DFT results

ωB97M-V/SMD//B3LYP-D4 with no outer waters gives aqueous [WO2(H3SiO4)2(H2O)2] (distorted octahedral, singlet, ligand bound by 2 O, protonated at O ×6; ligand, in any protonation state: silicate) an intrinsic atomic orbital (IAO) charge of the W atom of 2.06 e, a mean intrinsic atomic orbital (IAO) charge per H₃SiO₄ ligand of -0.39 e, an average IAO charge per oxo ligand of -0.71 e, a mean IAO partial charge on the H₂O ligands of 0.07 e and an IAO charge on the most positive H of 0.434 e.

ωB97M-V/SMD//B3LYP-D4 with no outer waters predicts that aqueous [WO2(H3SiO4)(OH)(H2O)2] (distorted octahedral, singlet, ligand bound by 1 O, protonated at O ×3; ligand, in any protonation state: silicate) has an intrinsic atomic orbital (IAO) charge of the W atom of 2.06 e, a net charge on the H₃SiO₄ ligand from IAO population analysis of -0.46 e, an average IAO charge per oxo ligand of -0.72 e, a net IAO charge on coordinated hydroxide of -0.42 e, a mean IAO partial charge on the H₂O ligands of 0.13 e and an IAO charge on the most positive H of 0.438 e.

ωB97M-V/SMD//B3LYP-D4 with no outer waters gives the [WO₄]²⁻ dianion in the aqueous phase (singlet tetrahedral complex) an intrinsic atomic orbital (IAO) charge of the W atom of 1.99 e and an average IAO charge per oxo ligand of -1 e.